formula & system & method & remark & result \\
\hline
SiHCl$_3$ on F- and NH-terminated β-Si$_3$N$_4$(0001) (6.0 and 6.0 per nm², respectively) & non-dissociative adsorption, θ = 0.67 nm⁻² & r2SCAN+rVV10 & not checked against measurements & adsorption energy (negative if bound) -0.45 eV \\
O/m-ZrO$_2$(-111), hydroxylated, 4.5 bridging OH nm⁻² & surface coverage 0.75 /nm² & rev-vdW-DF2//r2SCAN+rVV10 & not checked against measurements; a bond of the surface opens & adsorption energy (negative if bound) -2.92 eV; binding energy relative to ½ O$_2$ (negative = more stable than ½ O$_2$) 0.16 eV \\
RuO4 adsorbed on α-cristobalite SiO2(101) with 4.9 Si-CH3 per nm² & coverage 0.61 per nm², intact & RPA@PBEsol//r2SCAN+rVV10 & not checked against measurements; at best metastable, as a reacted form is lower in r2SCAN+rVV10 & adsorption energy (negative if bound) -0.22 eV \\
AlCl3(ads) on a-HfO2, OH site density 6.7 /nm² & molecular adsorption, coverage 0.84 nm⁻² & RPA@PBEsol//r2SCAN+rVV10 & not checked against measurements; one small patch, and a learned potential made the glass; counts from the monomer, though the vapour can be largely dimers; a bond of the surface opens & adsorption energy (negative if bound) -2.68 eV \\
InI$_3$/hydroxylated α-Al$_2$O$_3$(0001), bridging OH density 15.3 nm⁻² & non-dissociative adsorption, θ = 0.73 nm⁻² & RPBE-D3//r2SCAN+rVV10 & not checked against measurements; counts from the monomer, though the vapour can be largely dimers & adsorption energy (negative if bound) -2.00 eV \\
SiH$_3$(NiPr$_2$) on clean MgO(100) & non-dissociative adsorption, θ = 0.71 nm⁻² & r2SCAN+rVV10 & not checked against measurements & adsorption energy (negative if bound) -1.09 eV \\
atomic H adsorbed on bare TiN(111), ending in Ti & coverage 1.08 per nm² & vdW-DF2 & the same calculation in r2SCAN+rVV10 missed its lab check & adsorption energy (negative if bound) -3.70 eV; binding energy relative to ½ H$_2$ (negative = more stable than ½ H$_2$) -1.26 eV \\
cyclo[CH(SiI3)CHCHCHCH] adsorbed on Si-terminated C49-TiSi2(021) (axes a < c < b) & - & r2SCAN+rVV10//rev-vdW-DF2 & the same calculation in rev-vdW-DF2 missed its lab check & adsorption energy E$_{ads}$ (negative = bound) -1.53 eV; reaction energy of formation from gaseous HI, SiH$_4$, CH$_4$ and H$_2$ 2.97 eV \\